Calculated properties

Compound & Symmetry & Case & Functional & Remark & Result \\
\hline
Rh5Pb & R32 & - & GGA-PBEsol & - & second-order elastic constant C33 373.2 GPa; second-order elastic constant C44 46.92 GPa; Hill-averaged Poisson ratio 0.372; polycrystalline longitudinal elastic wave velocity v_l 4.898 km s⁻¹; polycrystalline transverse sound velocity 2.213 km s⁻¹; θ_D^el 302.1 K \\
CaYS2 & R-3m & - & OFR2 & - & calculated band gap 0.00 eV \\
LuIn2GaN4 & P3m1 & - & LAK & - & calculated band gap 1.17 eV \\
InAuSb2 & P-4m2 & - & r²SCAN & - & cell volume per atom 31.7 Å³/atom \\
MgLu2SiO6 & R-3 & - & r²SCAN & doubtful & orientationally averaged effective hole mass (harmonic average) 2.254 m_e \\
BeZnTe2 & Pmn21 & ε_[001] = +1.2%, uniaxial & WC & - & calculated band gap 2.01 eV \\
Ta5Co & C2/m & - & HISS & - & cell volume per atom 16.7 Å³/atom \\
Cu3Al & I4/mmm & - & HSE & - & density of states N(E) averaged over approximately E_F ± 0.2 eV 0.245 states/eV per atom; ⟨v_F⟩ 13.07 10⁵ m/s \\